Calculated properties

Compound; Space group; Functional; Result
SrPbIn2Ge8N14; P1; r2SCAN; "hydrogenic donor ionization energy ED 6.9 meV; donor Bohr radius 42.8 Å; static permittivity εs in the screened Coulomb potential of a point charge 24.4"
GaInO3; Pna21; r2SCAN; "mass density 6.49 g/cm3; E_compound − E_competing phases 38 meV/atom; atomization energy per atom 4.68 eV per atom"
Ba4NaB3N6; Im-3m; PBEsol; "area-weighted mean surface energy from the Wulff construction 0.70 J/m²; relative area of the most exposed facet family in the Wulff construction 91 %; Wulff shape flatness 1; crystal elongation from the Wulff construction 1; Wadell sphericity of the Wulff polyhedron 0.96; formation energy at a particle size of 5 nm -0.946 eV per atom"
NbXeF7; P-1; r2SCAN; r2SCAN high-frequency relative permittivity 2.41